{"formula": "monoclinic HfO2", "sg": "P21/c", "case": "P on Hf's site, net spin 0 μB at charge +1 and 1 μB at charge 0, in a metastable form at charge 0", "xc": "DD-r²SCAN", "remark": "one charge is never the lowest (negative U); such values missed their lab check", "vertical absorption energy for exciting an electron from the defect at charge 0 to the conduction band [eV]": 2.31}
{"formula": "m-ZrO₂", "case": "Hᵢ defect, net spin moment: 1 μB for charge 0, 0 μB for charge -1, metastable defect configuration for charge -1", "xc": "HISS", "remark": "one charge is never the lowest (negative U); a lower electronic state was found; such values missed their lab check", "vertical absorption energy for exciting an electron from the defect at charge -1 to the conduction band [eV]": 0.88}
{"formula": "beta-Ga2O3", "sg": "C2/m", "case": "As on O's site, on the O site with 3 Ga neighbours at a mean 1.87 Å, net spin 0 μB at charge +1 and 1 μB at charge 0, in a metastable form at charge 0", "xc": "DD-r²SCAN", "remark": "one charge is never the lowest (negative U); such values missed their lab check", "vertical absorption energy for exciting an electron from the defect at charge 0 to the conduction band [eV]": 3.13}